We ran rev-vdW-DF2 on SiH₃Cl(a) → SiH₂Cl(a) + H(a) on Si-terminated t-MoSi₂(112) predosed to a coverage of 16.9 F atoms/nm² (A = 1.24 nm²) (remark: this method missed its lab check on clean surfaces' barriers; the layer has a lower arrangement that the search missed; the surface itself rearranges; the layer rearranges into a higher form than its reference, and a lower one may exist; may include a further rebuilding of the surface; it binds differently on the clean surface) and found that its ΔΔE_TS (covered − clean, each vs. gas phase) is 1.53 eV.
When the gas-phase reaction CH3CH2N(CH3)CH3 → HN(CH3)2 + C2H4 is calculated with ωB97M-V//PBE0-D3(BJ) (remark: this method missed its lab check on main-group barriers), the activation enthalpy at 298 K (one step) is 267.0 kJ/mol.
We ran RPBE on rescaled rev-vdW-DF2 geometries on Hf substituting for one Ni atom at a depth of 0.1 Å in Ni/Si-terminated NiSi(010) (lattice parameters b < a < c, Hf moves off the lattice site on relaxation) (remark: the same calculation in rev-vdW-DF2 missed its lab check on pure metals; metastable, as a structure with a displaced host atom lies lower) and found that its substitution energy of Hf for Ni relative to solid Hf and ferromagnetic bulk Ni is 0.24 eV and its energy change on moving the impurity to this site from an equivalent site 5.0 Å below the surface is -1.83 eV.
We ran r2SCAN+rVV10 on the etch step (*As)2(*AsBr)GaBr → the surface without it + GaBr(g) (GaBr leaving; once the site has reacted with 1 Br2) on bare GaAs(110) (1.35 nm² cell) (remark: not checked against measurements; a spin crossing wasn't calculated; a structure isn't fully relaxed; it's only for a move to another site; the saddle may be that of another motion) and found that its forward barrier height ΔE‡ is 2.47 eV and its activation energy of the reverse reaction starting from the adsorbed products is 0.94 eV.
We ran RPBE on a single Mn atom adsorbed on Pt(111) at a biaxial strain of −1.5% (remark: not checked against measurements) and found that its E_a for hopping along the fast-diffusion direction is 0.137 eV.
When the 99 O atoms in amorphous In-Ga-Zn oxide (In:Ga:Zn = 1:2:1) (defect-free, quenched sample 5) is calculated with HSE06 on r2SCAN geometries (remark: such values missed their lab check; a learned potential made the glass), the absolute oxygen-17 quadrupolar coupling C_Q averaged over all oxygen atoms is 4.28 MHz, the average magnitude of C_Q(¹⁷O) for the 65 O atoms bonded to 3 metals is 5.09 MHz and the average magnitude of C_Q(¹⁷O) for the 33 O atoms bonded to 4 metals is 2.64 MHz.
We ran HSE06 on r2SCAN geometries on a Zn atom (bonded to 4 O; 3.12 Å from the defect) at an O vacancy (charge 0; the missing O was bonded to 4 Zn; nearest metals Zn at 1.4 Å, Zn at 1.6 Å, Zn at 1.7 Å, Zn at 2.3 Å and Zn at 3.1 Å) in amorphous In-Zn mixed oxide with a molar In-to-Zn ratio of 1:2 (remark: such values missed their lab check; a learned potential made the glass; the sign means little, as η is near 1) and found that its ⁶⁷Zn NMR quadrupolar coupling parameter C_Q is -13.7 MHz.
We ran ωB97M-V//r2SCAN+rVV10 on the reaction Sr* + 2 F* + 2 Zn(C2H5)2(g) → Sr vacancy + Sr(C2H5)2(g) + 2 ZnF(C2H5)(g) at a top Sr atom (originally bonded to 7 F) on SrF₂ (111) (cell area 1.29 nm²) (remark: r2SCAN+rVV10 missed its lab check on which materials etch) and found that its ΔE_rxn per atom removed (overall reaction) is 10.11 eV.
We ran LAK on r2SCAN geometries on an H atom (of a hydroxyl; nearest O at 0.981 and 1.96 Å; its O has Ga at 1.84 Å (which has 4 O), Zn at 2.05 Å (4 O)) at interstitial H (charge +1; as a hydroxyl; nearest metals Ga at 2.4 Å, Zn at 2.5 Å, Ga at 3.1 Å, Ga at 3.2 Å and Ga at 3.3 Å) in amorphous In-Ga-Zn oxide (In:Ga:Zn = 1:4:1) (remark: such values missed their lab check, which had only other elements; a learned potential made the glass; includes a lasting rearrangement of the glass) and found that its NQCC C_Q for ²H is 0.245 MHz and its asymmetry η_Q of the quadrupole coupling tensor is 0.11.
When Ar trapped at a vacancy in W (space group Im-3m) (Ar next to 14 W) is calculated with r2SCAN, the energy quantum of the softest of the three localised argon vibrations with the host held fixed is 18 meV, the Ar LVM energy (middle of 3 modes, fixed host) is 18 meV and the highest vibrational mode energy ħω of Ar (host atoms fixed) is 18 meV.
We ran r2SCAN on PBEsol geometries on W randomly substituted for Ti in titanium(III) nitride (space group Fm-3m) (c = 12.0/100 per lattice site, or 24% relative to Ti sites only) and found that its approximate Ti share of the projected DOS at the Fermi level is 69 %, its approximate N share of the projected DOS at the Fermi level is 11 % and its approximate W share of the projected DOS at the Fermi level is 20 %.
When sphalerite-type ZnO with Li and Al occupying 16.7% and 16.7% of the cation sublattice, respectively (stress-free, Zn₃₂Li₈Al₈O₄₈ SQS supercell, one configuration) is calculated with HSE06 on r2SCAN+rVV10 geometries (remark: not checked against measurements), the relative energy with respect to the wurtzite phase is -0.8 meV per formula unit.
We ran LAK on r2SCAN geometries on MgZnO2 (Pmc21) with Zr on 3.12% of the Mg sites (6.6×10²⁰ cm⁻³) (ordered alloy, periodic array of neutral dopants, at the undoped r2SCAN lattice, no spin-orbit coupling) (remark: not checked against measurements) and found that its number of conduction-band electrons per donor is 2.
When antipolar orthorhombic (Pbca) HfO2 with In on 6.25% of the cation sites and compensating vacancies on 1.56% of the O sites (clamped to the polar phase's (001) plane at 0% biaxial strain, in its own lowest orientation, one quasi-random Hf30In2O63 cell) is calculated with PBEsol (remark: not checked against measurements), the energy referenced to the polar Pca21 film is -11.1 meV per formula unit.
We ran HSE06-D3(BJ)//r2SCAN+rVV10 on the etch step (*Ge)(*GeH)2Ge(CH3) + HF(g) → (*Ge)(*GeH)GeF(CH3) + *GeH2 (HF breaking the Ge-Ge chain bond) on Ge(110):H (1 H per top Ge) (in-plane cell area of 1.36 nm²) (remark: r2SCAN+rVV10 missed its lab check on barriers) and found that its intrinsic activation barrier (referenced to the adsorbed reactants) is 2.37 eV, its E(TS) − E(separated reactants) is 2.19 eV and its E_a,rev is 1.26 eV.
We ran r2SCAN on the H-Hf pair (Hᵢ–Hf_La) in A-type lanthanum(III) oxide (charge +2, C1 symmetry, local vibrational mode: the 2nd highest of 3 found about its light atoms, a bend or wag of H across its bond to O) and found that its proportion of the vibrational mode's kinetic energy localised on the hydrogen of the defect is 0.98 and its angle between the c axis and the displacement of the defect H atom is 79 degrees.
When gaseous SiCl2(OH) (name: dichloro(hydroxo)silicon) is calculated with G0W0@ωB97X-D3(BJ)//ωB97X-D3(BJ) (remark: not checked against measurements), the negative of the energy of occupied level 1 relative to vacuum, counted from the highest, degenerate levels grouped is 9.2 eV, the negative of the energy of occupied level 2 relative to vacuum, counted from the highest, degenerate levels grouped is 12.2 eV, the negative of the energy of occupied level 3 relative to vacuum, counted from the highest, degenerate levels grouped is 12.4 eV, the negative of the energy of occupied level 4 relative to vacuum, counted from the highest, degenerate levels grouped is 12.6 eV, the negative of the energy of occupied level 5 relative to vacuum, counted from the highest, degenerate levels grouped is 13.0 eV and the negative of the energy of occupied level 6 relative to vacuum, counted from the highest, degenerate levels grouped is 13.7 eV.
We ran PBEsol on amorphous W72N18O10 (melt-quenched) (remark: a learned potential made the glass) and found that its Fermi-level density of states is 0.54 states/(eV atom).
We ran one-shot HSE06 on r2SCAN+rVV10 orbitals and geometries on a T-phase (P42/nmc) HfO₂ (112) film with 8 layers of metal ions and vacuum on both sides (hkl in the 3.6 × 3.6 × 5.2 Å cell setting, 4 H₂O/36 Å² adsorbed on each face) (remark: the same calculation in r2SCAN+rVV10 missed its lab check; it may have no barrier to the lower form; only metastable) and found that its E_surf (mean of both faces, relative to the crystal and free H2O at 0 K) is -0.41 J/m².
When Ta segregated at the Σ9 (221)[1-10] symmetric tilt grain boundary in fcc Rh (solute concentration at the boundary of 1 atom/0.87 nm²) is calculated with r2SCAN (remark: not checked against measurements; the host has moments that may be an artifact), the surface binding energy of the solute relative to a substitutional site in bulk Rh, negative for binding, at the most stable site on either fracture surface is -0.43 eV.
When an N atom (in C2CoNO3; bonded to O and Co) of the adsorbed product of the step Co(CO)3(NO) → Co(CO)2(NO)* + CO on NH₂/NH-terminated β-Si₃N₄(0001) with 6.0 NH₂ nm⁻² and 6.0 NH nm⁻² (surface concentration Γ = 0.67 nm⁻²) is calculated with r2SCAN ΔSCF on r2SCAN+rVV10 geometries (remark: its lab check passed, but had no case like this; the product may have lower forms), the N 1s CLS in the initial-state approximation, relative to the substrate peak is 5.07 eV.
When near-interface Ga_Hf in an a-HfO₂/a-InGa₃Zn₂O₈ stack (d = 1.5 Å from interface 2 into a-HfO₂, local coordination 6 × O) is calculated with TASK (remark: one site in one model; a metastable level in HSE06; includes a wider rearrangement of the stack; the same calculation in HSE06 missed its lab check), the 0/-1 CTL referenced to the VBM of amorphous InGa₃Zn₂O₈ is 0.47 eV.
We ran PBEsol ΔSCF on r2SCAN+rVV10 geometries on an O atom (in O2; bonded to O, and to As of the surface) of reacted O3 (split into O2 (on As and Ga) and O (on As and Ga)) on pristine In₀.₅Ga₀.₅As (110) facet (surface concentration Γ = 0.69 nm⁻²) (remark: its lab check passed, but had no case like this; the alloy is an ordered stand-in; other products may be lower; less sure, as electrons probably drifted into a level that the hole pulls down) and found that its BE(O 1s) relative to E_vac of the surface prior to adsorption (single-line experimental calibration) is 536.58 eV.
When a C atom (in a molecule with no bond to the surface; bonded to 2 H, N and C) of intact adsorbed HNEtMe on low-cristobalite SiO₂ (101) facet terminated by single silanols at 4.9/nm² (surface concentration Γ = 0.61 nm⁻²) is calculated with r2SCAN on r2SCAN+rVV10 geometries (remark: at best metastable, as a reacted form is lower), the ground-state partial charge on C from Bader analysis is 0.35 e, the net Bader charge of the core-ionized carbon atom, core-hole charge included is -0.74 e and the increase in the adsorbate's Bader electron population with the core hole (an overestimate of the charge transfer) is 0.08.
We ran DD-r2SCAN on the Si-N pair (Si_Zn–N_O) in zinc monoxide (lowest-energy structure taken separately for each charge) (remark: not checked against measurements) and found that its minimum principal component of the elastic dipole tensor, charge state +1, Fermi level at the valence band maximum (positive for expansion) is -3.4 eV, its intermediate principal double-force moment of the defect (elastic dipole, positive = expansive), charge +1, Fermi level at the top of the valence band is -3.1 eV and its maximum principal elastic dipole, charge +1, E_F − E_VBM = 0 (positive for expansion) is -3.1 eV.
When the dissociation of adsorbed CH₃CH₂OH into adsorbed CH₂CH₂OH and H on Ru(0001) with 1.9 preadsorbed Cp ligands per nm² (A = 1.59 nm²) is calculated with rev-vdW-DF2 (remark: not checked against measurements), the reaction energy with each species adsorbed separately is -0.22 eV.
We ran ωB97M-V/SMD//B3LYP-D4 with 12 explicit outer waters on the [Ti(H₃SiO₄)₂(OH)₃(H₂O)]⁻ anion in water (octahedral, singlet, ligand bound by 2 O, protonated at O ×6; ligand, in any protonation state: silicate) and found that its net intrinsic atomic orbital charge of the outer-sphere water molecules is 0.00 e.
We ran LAK on r2SCAN geometries on an O atom (bonded to 4 Zn; 2.96 Å from the defect) at interstitial H (charge -1; as a hydroxyl; nearest metals Zn at 2.4 Å, Zn at 2.4 Å, Zn at 2.7 Å, Zn at 2.8 Å and Zn at 2.9 Å) in amorphous In-Zn mixed oxide with a molar In-to-Zn ratio of 1:3 (remark: such values missed their lab check; a learned potential made the glass; it may ionize in a larger cell; metals trap two of the electrons, and in HSE06 such forms are almost never as stable as charge +1; includes a lasting rearrangement of the glass) and found that its C_Q(¹⁷O) is -2.07 MHz.
When aqueous Si-N scission with H₃PO₄ as the etching species (SiF₃-NHSi(CH₃)₃ cluster for SiCN) (1 M etchant, 3 more waters treated explicitly, associative channel) is calculated with LC-ωPBE-D3(BJ)/SMD//B3LYP-D4 (remark: this method missed its lab check; in ωB97M-V/SMD it lies below a neighboring minimum, so is no barrier from that side), the G_rel of the 1st TS (forming Si–O bond, 25 °C, zero at separated reactants) is 33.3 kJ/mol and the Gibbs free energy of the fourth transition state (H transfer) relative to the separated reactants at 25 °C is -42.3 kJ/mol.
We ran DD-PBE0 on HSE06 geometries on Ag on Hf's site in HfZrO4 (space group Pc) (polar orthorhombic phase, Hf and Zr in alternate (001) planes, charge 0, spin 1/2, about C1 symmetry, nucleus: Zr with 7 O at 2.09 to 2.26 Å, 2.09 Å from the atom with the most spin) and found that its atomic spin population (Voronoi partitioning) is -0.005 electrons.
We ran harmonic transition-state theory on r2SCAN+rVV10//rev-vdW-DF2 on the reaction TiCpCl3* → TiCl3* + (Cp)* on Al-terminated γ-TiAl(110) precovered with 6.6 H per nm² (A = 1.37 nm²) (remark: the same calculation in rev-vdW-DF2 missed its lab check on clean surfaces' barriers; the energy of spin polarization is rev-vdW-DF2's; counts from the reactant's rearranged layer; the top may be too high, as its layer is in a higher form than the reactant's; DFT didn't follow the whole path; the slab's lower magnetic state isn't used; may be too fast, as any rise to the separated fragments isn't counted) and found that its log10 of the reactive sticking coefficient at 300 °C, neglecting site blocking by the layer is 0.0.
We ran r2SCAN + harmonic transition-state theory on a Si dangling bond (backed by two Si and one Ge, a centre of the Pb family) near the interface of SiO₂ on Si₀.₅Ge₀.₅(001) coherently strained to Si (0.9 Å into the Si0.5Ge0.5 from interface 1, total charge 0, reaction: Si-Cl + H2O → Si-OH + HCl) (remark: one path at one site in one model; only H's modes are counted, with one too many at the saddle; no tunnelling; not checked against measurements) and found that its forward H/D kinetic isotope effect at 125 °C is 1.4, its forward H/D kinetic isotope effect at 400 °C is 1.2, its KIE (k_H/k_D) of the reverse reaction at 125 °C is 0.5 and its KIE (k_H/k_D) of the reverse reaction at 400 °C is 0.7.